Calculations on the reaction HfCl4 → HfCl3* + Cl* at a full inhibitor layer of aniline (bound by aniline → aniline*; 1.8 per nm²) on bare Pt(111) (1.67 nm² cell) with optB88-vdW//r2SCAN+rVV10 (remark: not checked against measurements) yield a reaction energy to the adsorbed products, relative to the separated reactants of -1.79 eV.